Computed values

## SiClF3(ads) → SiClF2(ads) + F(ads) on HfSi(210) (Si termination, b < c < a setting)
rev-vdW-DF2 results
remark: this method missed its lab check; DFT didn't follow the whole path
activation energy from the adsorbed reactant: 0.26 eV
apparent activation barrier, referenced to the gas-phase reactant: -0.18 eV